DFT results

TaWMo2 [P4/mmm] by PET-MAD-S 1.6 (machine-learned potential) → VRH shear modulus G 98.40 GPa, Young's modulus E in the Hill approximation 253.2 GPa, elastic constant C11 346.6 GPa, elastic constant C12 123.8 GPa, elastic constant C13 128.1 GPa, elastic constant C33 328.8 GPa
Mn5Fe7Co2Ge2 [No. 6] by MACE-MPA-0 (machine-learned potential) → VRH shear modulus G 59.47 GPa, Young's modulus E in the Hill approximation 156.7 GPa, frequency of the highest optical mode at Γ in the computed cell 266.4 cm⁻¹, alloy formation enthalpy from the R-3m parent compounds Fe6CoGe and Mn6CoGe 31.68 meV atom⁻¹, Voigt-Reuss-Hill Poisson ratio ν_VRH 0.318, longitudinal sound velocity vl (polycrystalline) 5.229 km s⁻¹
La4CoBiSb [No. 38] by SevenNet-0 (machine-learned potential) → VRH shear modulus G 10.28 GPa, Young's modulus E in the Hill approximation 28.89 GPa, frequency of the highest optical mode at Γ in the computed cell 151.4 cm⁻¹, alloy formation enthalpy from the Cmmm parent compounds La4CoBi2 and La4CoSb2 1.099 meV atom⁻¹, Voigt-Reuss-Hill Poisson ratio ν_VRH 0.405, longitudinal sound velocity vl (polycrystalline) 2.956 km s⁻¹
LuGaB2O6 [No. 148] by SevenNet-l3i5 (machine-learned potential) → VRH shear modulus G 78.51 GPa, Young's modulus E in the Hill approximation 203.1 GPa, elastic constant C11 332.7 GPa, elastic constant C12 130.6 GPa, elastic constant C13 99.18 GPa, elastic constant C33 205.6 GPa